According to DFT (PBE), CoPdSi₂ in P2₁ has a cell parameter a of 4.640 Å, a b of 4.663 Å, a length of lattice vector c of 4.654 Å, a volumetric mass density of 7.309 g/cm^3, a nearest-neighbor distance averaged over all atoms of 2.400 Å and an angle β between the conventional lattice vectors a and c of 91.84 °.
According to DFT (PBE), Ho8FeRh4B12 in C2/m has a cell parameter a of 27.98 Å, a b of 3.604 Å, a length of lattice vector c of 7.221 Å and an angle β between the conventional lattice vectors a and c of 103.9 °.
According to r2SCAN meta-GGA, La5Pb3 in P63/mcm (+1.2% biaxial strain in the (0001) plane) has a cell parameter a of 9.700 Å, a length of lattice vector c of 7.060 Å, a volumetric mass density of 7.597 g/cm^3, a nearest-neighbor distance averaged over all atoms of 3.353 Å, a shortest La nearest-neighbour distance of 3.311 Å and a distance from lanthanum to the furthest atom in its first coordination sphere of 4.249 Å.
According to DFT (PBEsol), InGaN₂ in P3m1 (under uniaxial strain of +0.75% in the [11̄00] direction) has a cell parameter a of 3.371 Å, a length of lattice vector c of 5.492 Å, a volumetric mass density of 6.564 g/cm^3, a nearest-neighbor distance averaged over all atoms of 1.994 Å, a shortest In nearest-neighbour distance of 2.104 Å and a distance from indium to the furthest atom in its first coordination sphere of 2.172 Å.
At the DFT (PBEsol) level, Sr2ZrGeS6 in P-3m1 (at 4.5 GPa) shows a cell parameter a of 6.463 Å, a length of lattice vector c of 5.669 Å, a volumetric mass density of 4.303 g/cm^3, a nearest-neighbor distance averaged over all atoms of 2.540 Å and a mean distance between the germanium site and the 6 closest atoms of 2.382 Å.
According to DFT (PBEsol), MgCdC₁₂ in P6/mmm (external pressure of 10 GPa) has a cell parameter a of 4.268 Å, a length of lattice vector c of 8.826 Å, a volumetric mass density of 3.349 g/cm^3, a nearest-neighbor distance averaged over all atoms of 1.589 Å, a shortest Mg nearest-neighbour distance of 2.297 Å and a distance from magnesium to the furthest atom in its first coordination sphere of 2.297 Å.
According to DFT (PBEsol), delta-WN in P6̄m2 (under biaxial strain of +3% in the (0001) plane) has a cell parameter a of 2.933 Å, a length of lattice vector c of 2.817 Å, a volumetric mass density of 15.66 g/cm^3, a nearest-neighbor distance averaged over all atoms of 2.202 Å, a shortest N nearest-neighbour distance of 2.202 Å and a distance from nitrogen to the furthest atom in its first coordination sphere of 2.202 Å. Measurements on unstrained WN (MoC type, hexagonal, P-6m2) find a = 2.899, c = 2.832 Å. Measurements on unstrained WN (hexagonal, P-6m2) find a density of 15940 kg/m³.
At the PBE+D3(BJ) level, VSn₃S₄Se₄ in P3̄m1 (under uniaxial strain of -3% in the [11̄00] direction) shows a cell parameter a of 3.582 Å, a length of lattice vector c of 23.48 Å, a volumetric mass density of 5.315 g/cm^3, a nearest-neighbor distance averaged over all atoms of 2.557 Å, a shortest S nearest-neighbour distance of 2.543 Å and a distance from sulfur to the furthest atom in its first coordination sphere of 2.582 Å.
At the DFT (PBE) level, Hf₂VCN₂ in Immm (under biaxial strain of +2.4% in the (001) plane) (remark: doubtful) shows a cell parameter a of 3.268 Å, a b of 4.496 Å, a length of lattice vector c of 9.353 Å, a volumetric mass density of 10.82 g/cm^3, a nearest-neighbor distance averaged over all atoms of 2.248 Å and a shortest N nearest-neighbour distance of 2.248 Å.
According to DFT (PBEsol), NbSiC₂ in R3m has a cell parameter a of 3.185 Å, a length of lattice vector c of 16.57 Å, a volumetric mass density of 4.963 g/cm^3, a nearest-neighbor distance averaged over all atoms of 1.954 Å, a shortest Nb nearest-neighbour distance of 2.040 Å and a distance from niobium to the furthest atom in its first coordination sphere of 2.157 Å.
According to DFT (PBE), BaSrZrTiO₆ in Pmm2 (under uniaxial strain of -0.75% in the [001] direction) has a cell parameter a of 5.764 Å, a b of 5.771 Å, a length of lattice vector c of 4.178 Å, a volumetric mass density of 5.497 g/cm^3, a nearest-neighbor distance averaged over all atoms of 2.129 Å and a shortest Ba nearest-neighbour distance of 2.861 Å.
At the DFT (PBEsol) level, Ga₂PAs in P3m1 (under biaxial strain of +0.8% in the (0001) plane) shows a cell parameter a of 3.940 Å, a length of lattice vector c of 6.427 Å, a volumetric mass density of 4.715 g/cm^3, a nearest-neighbor distance averaged over all atoms of 2.389 Å, a shortest Ga nearest-neighbour distance of 2.366 Å and a distance from gallium to the furthest atom in its first coordination sphere of 2.457 Å.